Computed values

* NbMoS4 (P-6m2), +2% isotropic strain within the (0001) plane: LDA V/N 18.1 Å3/atom
* Hf2GeSiO8 (I-4m2): SevenNet-l3i5+D3(BJ) (machine-learned potential) V/N 11.3 Å3/atom
* Mg2CdZn2O5 (R3m), ordered, space group R3m, 30% unlike pairs: SevenNet-l3i5 (machine-learned potential) V/N 13.2 Å3/atom
* ScBAs2 (Cm): PBE V/N 17.5 Å3/atom